First-principles data

Within LAK on r2SCAN geometries, an O atom (bonded to 1 In and 2 Ga; 2.63 Å from the defect) at an O vacancy (charge 0; the missing O was bonded to 1 In, 2 Ga and 1 Zn; nearest metals Ga at 1.6 Å, In at 2.1 Å, Ga at 2.2 Å, Zn at 2.5 Å and Ga at 2.9 Å) in low-density a-InGaZnO$_4$ model with ρ = 4.75 g·cm⁻³ (remark: such values missed their lab check; a learned potential made the glass) is found to have an electric quadrupole coupling constant C_Q of the O-17 nucleus of 4.90 MHz.
ethylenediamine-assisted hydrolysis of the Si–O bond in Si(OH)$_2$F-OSi(OH)$_3$ (SiO$_2$ cluster model) in aqueous solution (extra explicit waters: 3, etchant: 1 M, mechanism: associative, path: alternative to the lowest found) was studied in PBE0-D3(BJ)/SMD//B3LYP-D4 (remark: this method missed its lab check), where its activation free energy at 25 °C (largest rise from the reactants or any earlier minimum) equals 53.5 kJ/mol.
Within rev-vdW-DF2 on r2SCAN+rVV10 geometries, single Pd atom on a freestanding 1L graphene sheet with no defects (remark: not checked against measurements) is found to have a penetration barrier through the sheet from the landing site of 9.86 eV.
Within ωB97M-V//ωB97X-D3(BJ), the gas-phase dissociation ZrCp(NH2)3⁺ → ZrCp(NH2)2 + NH2⁺ (remark: not checked against measurements) is found to have an energy of dissociation at 0 K of 7.31 eV.
Within r²SCAN, intermetallic LaNiGa$_2$ [Cmmm] (axes a < c < b) is found to have an a of 4.235 Å, a unit-cell parameter b of 17.563 Å and a lattice parameter c of 4.248 Å.
a near-interfacial germanium vacancy in a SiO$_2$/Si$_{0.75}$Ge$_{0.25}$ heterostructure ((001) orientation, Si$_{0.75}$Ge$_{0.25}$ strained to match Si) (at a depth of 0.5 Å in the Si$_{0.75}$Ge$_{0.25}$ from interface 1, with 1 Ge + 3 Si as nearest neighbors) was studied in HISS (remark: one site in one model; shallow levels aren't counted; includes a wider rearrangement of the stack), where its defect charge q stable over the whole Si$_{0.75}$Ge$_{0.25}$ bandgap equals 0.00 e.
bis(bis(trimethylsilyl)amido)germanium adsorbed on bare Cu(111) (adsorbed without dissociation, 0.67/nm²) was studied in r2SCAN+rVV10, where its Bader net charge on the adsorbed molecule or its fragments equals -0.08 e and its change in work function on adsorption (ΔΦ) equals -0.82 eV.
Within PBEsol at r2SCAN's lattice, O on C's site next to interstitial H in 4H-SiC [P63mc] (4H polytype, charge +1, C1 symmetry, local vibrational mode: the 3rd highest of 4, a bend or wag of H across its bonds to Si and Si) (remark: the structure may be metastable in r2SCAN; may lie within the host's longitudinal optical band) is found to have a harmonic vibrational wavenumber of 974 cm⁻¹.
An O atom (neighbours Ga at 1.90 Å (which has 4 O), Zn at 1.98 Å (4 O), In at 2.13 Å (5 O); 1.72 Å from the defect) at an O vacancy (charge +2; the missing O was bonded to 3 In and 1 Ga; nearest metals Ga at 2.2 Å, In at 2.3 Å, In at 2.4 Å, In at 2.5 Å and Zn at 3.2 Å) in amorphous In-Ga-Zn oxide (In:Ga:Zn = 3:1:2) was studied in HSE06 on r2SCAN geometries (remark: such values missed their lab check; a learned potential made the glass), where its electric quadrupole coupling constant C_Q of the O-17 nucleus equals 2.44 MHz and its electric field gradient asymmetry parameter equals 0.51.
Within LAK on r2SCAN geometries, an O atom (bonded to 1 In and 2 Zn; to 1 In and 3 Zn without the defect; 2.95 Å from the defect) at an O vacancy holding one H (charge +1; as H on metal; the missing O was bonded to 1 In and 3 Zn; nearest metals Zn at 1.9 Å, Zn at 2.0 Å, In at 2.4 Å, Zn at 2.8 Å and Zn at 3.1 Å) in amorphous indium zinc oxide with an atomic In:Zn ratio of 1:5 (remark: such values missed their lab check; a learned potential made the glass) is found to have an electric quadrupole coupling constant C_Q of the O-17 nucleus of 3.74 MHz.
Within transition-state theory on optB88-vdW//r2SCAN+rVV10, Hf(NO3)4 adsorbed on amorphous HfO2 with 6.7 OH per nm² (1.19 nm² cell) (remark: not checked against measurements; a lower, reacted state exists; one patch of a glass that a learned potential made) is found to have an Arrhenius parameter E$_a$ of molecular desorption at 250 °C of 2.28 eV, a log10(k$_{des}$/s⁻¹) for molecular desorption at 150 °C of -6.6, a log10(k$_{des}$/s⁻¹) for molecular desorption at 250 °C of -1.3, a log10(k$_{des}$/s⁻¹) for molecular desorption at 350 °C of 2.2 and a log10(k$_{des}$/s⁻¹) for molecular desorption at 450 °C of 4.7.
Within ωB97M-V/C-PCM//B3LYP-D4, HO$_2$⁻ oxidation of the germanium–hydrogen bond of GeH$_2$(GeH$_3$)-H, a cluster representing germanium, in aqueous medium (extra explicit H2O: 3, etchant: 1 mol/L, mechanism: one-step oxidation) (remark: this method missed its lab check; probably too high, as this functional overestimates saddles with a long O-O bond) is found to have a ΔG$_{TS}$ vs. isolated reactants (Ge–O + H–O formation, Ge–H + O–O scission, T = 25 °C) of 152.5 kJ/mol.
a Si dangling bond (backed by two Si and one O) with added F near the interface of La-doped HfO2/SiO2 on Si(001) (0.5 Å deep in Si, interface 1, top SiO$_2$/Si(001) interface) was studied in r²SCAN (remark: one site in one model; the site was built around H, so may be tight; a lower structure may be missing; not checked against measurements), where its defect passivation energy with chemical potentials set by F$_2$ molecules (Fermi energy at Si midgap, negative if exothermic) equals -5.45 eV and its E(products) − E(reactants) for passivation by HF yielding 1/2 H$_2$, with ε$_F$ at silicon midgap equals -2.63 eV.
Within r2SCAN+rVV10, wurtzite AlN doped with 16.7% La on the cation sites, with the dopants aligned in continuous columns along the c axis (σ = 0, Al$_{40}$La$_8$N$_{48}$ supercell) is found to have an effective coordination number of aluminum of 3.9, an average bond length l$_{av}$ of Al of 1.910 Å, an effective coordination number of lanthanum of 4.5, an average bond length l$_{av}$ of La of 2.400 Å, an effective coordination number of nitrogen of 3.4 and an average bond length l$_{av}$ of N of 1.915 Å.
Within transition-state theory on r2SCAN+rVV10, the reaction Zr(NMe2)4 → C8H23N4Zr* + H* (by C-H scission; Zr(NMe2)4 = tetrakis(dimethylamido)zirconium) at a full inhibitor layer of bis(dimethylamino)dimethylsilane (bound by SiMe2(NMe2)2 → SiC4H12N* + C2H6N*; 1.3 per nm²) on W (110), bare (in-plane cell area 1.48 nm², pressure of the gas 10 Pa) (remark: not checked against measurements; other bonds change too; with estimated vibrations) is found to have a log10 of the backward rate constant (s⁻¹) at 250 °C of 2.8.
Within r2SCAN+rVV10, AlMe2Cl adsorbed on bare TaC(100) (coverage 0.78 per nm², intact) (remark: this method missed its lab check) is found to have an adsorption energy with respect to 1/2 (AlMe2Cl)2(g) of -1.71 eV.